Simulation summary

Calculations on an As dopant on a Se site (As_Se) (site 2 of 3) in hexagonal CuLa₃SiSe₇ (P6₃, hexagonal) (1/14 substitution) with mBEEF yield a calculated maximum bandgap in the neighbourhood of the Fermi energy of 1.662 eV and a calculated HOMO-LUMO gap of 0.000 eV.
Calculations on monoclinic Cd₄S₃Te (Cm, monoclinic) with DFT-PBEsol yield an electron band mass of 0.09 m₀.
With DFT-r2SCAN, we obtain for the (110) surface of CsUAgSe3 (Cmcm) (4.0 Å film) an electron affinity of 3.23 eV.
Calculations on a neutral Ni-site vacancy (V_Ni) (site 1 of 2) in rhombohedral Ni₂FeRhO₆ (R3, rhombohedral) (pure-element reservoirs, 40-atom supercell) with DFT-PBEsol (remark: doubtful) yield a ΔEf of 1.07 eV.